DFT results

Q: What does rev-vdW-DF2 give for the reaction Ir(acac)(CO)2* + H* → Ir(CO)2* + Hacac* on Ir(211) precovered with 5.5 H per nm² (1.82 nm² cell, Hacac: acetylacetone (enol), acac: acetylacetonate) (remark: this method missed its lab check on clean surfaces' barriers; an adsorbed state may be short-lived; the barrier may be too low, as DFT didn't follow the whole path; DFT didn't follow the whole path)?
A: The barrier height from the separately adsorbed reactants is 1.01 eV.

Task: estimate the r2SCAN+rVV10//rev-vdW-DF2 result for the reaction Mo((CH3)3CN)2Cl2* + O* → Mo(CH3C(CH2)(CH3)N)((CH3)3CN)Cl2* + OH* on Mo(110) precovered with 9.1 O per nm² (lateral cell area: 1.75 nm²) (remark: the same calculation in rev-vdW-DF2 missed its lab check on clean surfaces' barriers; an adsorbed state may be short-lived; it may split as it lands).
Answer: barrier height from the separately adsorbed reactants 1.69 eV